Computed values

1. bare (100) face of TiN, inhibitor layer of acetylacetone (enol) (bound by Hacac → C5H7O2* + ½ H2), 1.78 nm² of surface per supercell: r2SCAN+rVV10 (remark: this method missed its lab check on layers' densities and losses; its electronic state is in doubt) θ_sat, until sites run out or further molecules gain over 1.5 eV less than the first 3.4 molecules per nm²
2. gas-phase reaction SeH(tBu) → SeH2 + Me2C=CH2: PBE0-D3(BJ) (remark: not checked against measurements) ΔH^‡(298 K), single step 208.4 kJ/mol, single-step entropy of the transition state relative to the reactants at 298 K and 1 bar 22 J/(mol K)
3. gaseous Cu(PH3), name: (phosphine)copper: binary-encounter-Bethe (BEB) theory on Hartree-Fock orbitals with an ωB97M-V threshold (remark: not checked against measurements; Hartree-Fock's electronic state may differ from DFT's) total ionization cross section at an incident electron energy of 50 eV 7.71 Å², total ionization cross section at an incident electron energy of 70 eV 7.92 Å², total ionization cross section at an incident electron energy of 100 eV 7.67 Å², total ionization cross section at an incident electron energy of 200 eV 6.39 Å², total ionization cross section at an incident electron energy of 500 eV 4.13 Å², total ionization cross section at an incident electron energy of 1000 eV 2.65 Å²
4. SiN:H (Si-rich, amorphous, H content 13 at.%, model Si₅₂N₅₆H₁₆), reaction Si-Si + HF → Si-F + H-Si of one molecule with one Si-Si bond, at one 2.44 Å bond picked for a low product, with the attacked Si bonded to 3 N and 1 Si, and the leaving Si to 3 N and 1 Si at angles of 90°, 114° and 119° to the bond: rev-vdW-DF2 on r2SCAN+rVV10 geometries (remark: the same calculation in r2SCAN+rVV10 missed its lab check on reaction energies; the glass is a bond-switching model) energy change on reaction, starting from the free gas and the gas-free glass (negative when favoured) -1.37 eV
5. the gas-phase dissociative ionization e⁻ + AlBr3 → AlBr2⁺ + Br + 2 e⁻: ωB97M-V//ωB97X-D3(BJ) (remark: not checked against measurements) reaction threshold energy from thermochemistry at 0 K 11.65 eV
6. amorphous In-Ga-Zn oxide (In:Ga:Zn = 1:3:2), H atom (neighbours Zn at 1.77 Å (which has 4 O); nearest O at 2.46 and 2.54 Å) with the most spin in its sphere at interstitial H (charge 0; as H on metal; nearest metals Zn at 1.8 Å, Ga at 2.4 Å, Ga at 2.6 Å, Ga at 3.1 Å and Ga at 3.3 Å): r2SCAN (remark: a learned potential made the glass; this form is never the stable one in HSE06) local s spin magnetization inside the PAW sphere 0.282 electrons
7. gas-phase dissociative electron attachment e⁻ + HfCl3(NHMe) → HfCl3 + NHMe⁻: r2SCAN-D4//ωB97X-D3(BJ) (remark: not checked against measurements) reaction threshold energy from thermochemistry at 0 K 3.98 eV
8. clean W(110), ordered monolayer of the thiol C10H5F17S (R-SH → RS* + ½ H2, R = 1H,1H,2H,2H-perfluorodecyl), 1-molecule cell, 3.54 molecules/nm²: optB88-vdW on rev-vdW-DF2 geometries (remark: not checked against measurements; noisy by about 0.05 eV) bare-substrate work function 5.06 eV
9. β-phase ZrF₄(100), reaction Zr* + 4 F* + 2 HCl(g) → Zr vacancy + ZrF2Cl2(g) + 2 HF(g) at a top Zr atom (originally bonded to 6 F), periodic surface cell, 1.54 nm² in area: RPBE//r2SCAN+rVV10 (remark: r2SCAN+rVV10 missed its lab check on which materials etch) energy change of the overall reaction per etched atom 1.13 eV
10. (1̄11)-oriented monoclinic HfO₂ after surface hydroxylation (2.3 × 10¹⁴ terminal and 2.3 × 10¹⁴ bridging OH groups/cm²), N atom (bonded to 2 C and Hf, and to Hf of the surface; one of 2 alike) of intact adsorbed Hf(NEtMe)4, θ = 0.76 nm⁻²: r2SCAN ΔSCF on r2SCAN+rVV10 geometries (remark: its lab check passed, but had no case like this) N 1s core ionization energy (relative to the vacuum level of the surface with no adsorbate, calibrated using one experimental peak) 402.59 eV
11. amorphous InGaZnO4 of low density (5.53 g/cm³), O atom (bonded to 3 Ga; 1.74 Å from the defect) at interstitial H (charge -1; as a hydroxyl; nearest metals Ga at 2.4 Å, In at 2.6 Å, In at 2.7 Å, Ga at 2.7 Å and Ga at 2.9 Å): HSE06 on r2SCAN geometries (remark: such values missed their lab check; a learned potential made the glass; metals trap two of the electrons, and in HSE06 such forms are almost never as stable as charge +1; the sign means little, as η is near 1) ¹⁷O quadrupolar coupling constant C_Q -4.71 MHz
12. the gas-phase dissociative ionization e⁻ + MoO2Cl(NEtMe) → MoO2Cl⁺ + NEtMe + 2 e⁻: r2SCAN-D4//ωB97X-D3(BJ) (remark: not checked against measurements) reaction threshold energy from thermochemistry at 0 K 12.84 eV